Simulation summary

B on Si's site with added H near the interface of Si3N4 on Si(001), 0.7 Å into the Si from interface 1 by DFT (r2SCAN) (remark: one site in one model; this method missed its lab check) => length of the Si-H bond, charge 0 1.490 Å, Si-H stretch harmonic vibrational frequency in the 0 charge state 2181 cm⁻¹, anharmonic Si–H stretching frequency, charge state 0 2117 cm⁻¹, harmonic ω(Si-D) at charge state 0 1569 cm⁻¹, anharmonically corrected Si-D stretch wavenumber for charge state 0 1536 cm⁻¹
missing O atom with H added, near the boundary of amorphous HfO2 on amorphous SiO2, distance from interface 1 into the amorphous SiO2: 5.5 Å by DFT (r2SCAN) (remark: one site in one model; this method missed its lab check) => length of the Si-H bond, charge +1 1.449 Å, Si-H stretch harmonic vibrational frequency in the +1 charge state 2432 cm⁻¹, anharmonic Si–H stretching frequency, charge state +1 2376 cm⁻¹, harmonic ω(Si-D) at charge state +1 1750 cm⁻¹, anharmonically corrected Si-D stretch wavenumber for charge state +1 1721 cm⁻¹